- Mo_Al substitutional defect near the interface of amorphous Al2O3 on 1L MoS2, 2.9 Å from interface 1 in a-Al2O3, coordinated by 4 O: HSE06+D3(BJ) (remark: one site in one model; this method missed its lab check) isotropic Mo-95 hyperfine coupling constant of the atom with the largest spin density, charge state +1 89.2 MHz
- Mo_Si substitutional defect near the interface of amorphous SiO2 on 1L MoS2, 4.2 Å from interface 2 in a-SiO2, coordinated by 4 O: HSE06+D3(BJ) (remark: one site in one model; this method missed its lab check) isotropic Mo-95 hyperfine coupling constant of the atom with the largest spin density, charge state +1 69.9 MHz
- near-interfacial H_i defect in the a-HfO2/single-layer MoS2 heterostructure, 0.4 Å into monolayer MoS2 from interface 2, bonded to 1 O in charge state +1 and to 1 S in charge state -1: HSE06+D3(BJ) (remark: one site in one model; this method missed its lab check) isotropic Mo-95 hyperfine coupling constant of the atom with the largest spin density, charge state 0 40.8 MHz